DFT results

| crystal | symmetry | method | lowest zone-center optical phonon frequency (negative if imaginary) [cm-1] |
|---|---|---|---|
| B4AlN2As3 | R3m | PET-OMAD-S (machine-learned potential) | 45.47 |